Simulation summary

* Mo6 Ta1 [R-3, #148], (11-20) facet, t_film = 17.6 Å: r2SCAN+SOC (remark: doubtful: it includes the strain energy of another functional's geometry) specific surface energy 3.29 J/m2
* Pt2SbSe3 [P-3], As substituting for Sb, 1 in 6: DFT-r2SCAN cell parameter a 7.664 Å, c-axis lattice parameter 5.029 Å, doped-site bond distance d_avg, averaged over the 6 nearest neighbours 2.905 Å, relative variation of the volume per atom -0.850 %
* Ba1 Mg2 S3 [Immm, #71], (010) facet, t_film = 5.2 Å: HSEsol calculated direct band gap 3.831 eV
* Cd2 Mg1 Te6 Zn3 [Pmm2, #25], neutral Te-site vacancy (VTe) (site 6 of 6), simulation box of 24 atoms: DFT-HSE06 calculated largest gap near EF 1.676 eV, calculated occupied-unoccupied gap 1.676 eV
* SrCa4Ag2 [P21/m], neutral Ca vacancy (3-fold site), 28-atom cell: DFT-HSE06 electronic DOS in a window of about ±0.4 eV centered on the Fermi energy 0.691 states/eV per atom
* Ca2 Mg1 Pt2, thin (100)-oriented layer, thickness ≈ 9 Å, Cd substituted for the outermost Ca: HISS E_vac − EF 3.76 eV
* As1 Ba2 [Fm-3m, #225], (110) facet, t_film = 8.2 Å: vdW-DF2 (remark: doubtful: it includes the strain energy of another functional's geometry) specific surface energy 0.40 J/m2
* Al1 In1 O3, thin (100)-oriented layer, about 10 Å thick, orientation given in the ordered crystal's axes, with selenium in place of the outermost oxygen: DFT (LDA) VBM depth below vacuum 5.86 eV
* AuGa [Pnma], (100) surface, 12.1 Å film: DFT-PBEsol specific surface energy 1.03 J/m2
* Al3 Ti2 Zn1 [Cmmm, #65], (100) facet, t_film = 7.7 Å: DFT-HSE06 (remark: doubtful: it includes the strain energy of another functional's geometry) specific surface energy 1.97 J/m2
* Rh3 V1 [Pm-3m, #221], Sn substitutional on vanadium (Sn_V), 1 of 8 replaced: PET-OMat-S (machine-learned potential) substitution energy E_sub 0.34 eV
* Al2 Co6 Nb1 Rh6 Ta1 [Imm2, #44]: SOGGA11 (remark: doubtful: it includes the strain energy of another functional's geometry) formation enthalpy -0.33 eV/atom
* Cs1 Rb1 Se4 Y2 [P-6m2, #187]: DFT-r2SCAN cell volume per atom 31.6 Å3/atom
* Cd2 Hg1 S5 Zn2 [Cm, #8]: DFT-r2SCAN cell volume per atom 23.0 Å3/atom
* Pt1 Ru1 [R-3m, #166], (11-20) facet, t_film = 8.1 Å: MS-PBEl E_vac − EF 4.90 eV
* In5 Ti2 [P4/mbm, #127], vanadium substitutional on Ti, 1 of 8 replaced: DFT-PBEsol substitution energy E_sub 0.90 eV
* Br1 Ca1 I2 K1 [P2₁/m, #11]: PET-MAD-S 1.6 (machine-learned potential) cell volume per atom 41.1 Å3/atom
* Ge4 S1 Se7 Sn4 [Pm, #6], Te substitutional on Se (TeSe) (site 5 of 5), 1 of 14 replaced: r2SCAN+rVV10 substitution energy E_sub 0.44 eV
* C3 Nb1 Ta2 Ti1 [R3m, #160]: DFT-HSE06 electronic DOS in a window of about ±0.4 eV centered on the Fermi energy 0.374 states/eV per atom
* Be2 P2 Sr1 [I4/mmm, #139]: PET-MAD-S 1.6+D3(BJ) (machine-learned potential) softest optical mode frequency at q = 0 (negative if unstable) 128.0 cm-1
* Mo2 S5 Te3 V2 [P3m1, #156], neutral vanadium on the Mo site (next to 6 Te), simulation box of 36 atoms: rVV10 electronic DOS in a window of about ±0.4 eV centered on the Fermi energy 0.490 states/eV per atom, spin polarization near the Fermi level -20.60 %, cell spin magnetic moment 5.412 μB, highest spin magnetic moment among all atomic sites 0.732 μB
* Hg3AsS4Br [P63mc], Tl substituting for Hg, 1 in 12: SOGGA (remark: doubtful: it includes the strain energy of another functional's geometry) substitution energy E_sub 0.46 eV
* Fe1 Pd1 Pt1 V1 [I-4m2, #119], (100) facet, t_film = 7.5 Å: r2SCAN+rVV10 (remark: doubtful) electronic DOS in a window of about ±0.2 eV centered on the Fermi energy 0.851 states/eV per atom, spin polarization near the Fermi level -31.71 %, highest spin magnetic moment among all atomic sites 3.300 μB
* Cd4 P7 Te1 [P1, #1], intermediate defect pair: DFT-HSE06 (remark: doubtful: it includes the strain energy of another functional's geometry) defect–defect interaction energy (negative if attractive) -1.020 eV